Crystal & Case & Method & Remark & Result \\
\hline
free-standing (0001) La₂O₃ slab (hexagonal, P-3m1) comprising 6 cation layers & indexed on a 3.9 × 3.9 × 6.1 Å cell, 2×2 cell, bare, doped with 2 N for O and 1 O vacancy per 53 Å² cell, dopants in the outermost cation layer & one-shot HSE06 on r2SCAN+rVV10 orbitals and geometries & not checked against measurements; the k-mesh can miss a band edge & vacuum level on the side nearer the dopants minus the valence band edge energy 4.63 eV; ionization energy I of the face farther from the dopants 4.90 eV; electron affinity (E_vac − E_C), near-dopant face 1.89 eV; depth of the conduction band minimum below the vacuum level of the far face 2.16 eV; computed energy band gap (counting any surface states) 2.7 eV \\
beta-gallium sesquioxide & iron-carbon pair (Fe_Ga–C_O), charge +3, spin 2, on the Ga site with 6 O at a mean 2.00 Å and the O site with 3 Ga at a mean 1.87 Å, about Cs symmetry, nucleus: Ga with 4 O at 1.79 to 1.92 Å, 2.8 Å from the atom with the most spin, mean of 2 alike & DFT-HSE06 & - & nuclear quadrupole coupling constant (NQCC) of gallium-69 35.7 MHz; quadrupole asymmetry parameter 0.66; net spin within the atom's Voronoi cell 0.000 electrons; PAW-sphere p spin population of the atom -0.002 electrons; d-projected spin magnetization within the atom's PAW sphere 0.001 electrons \\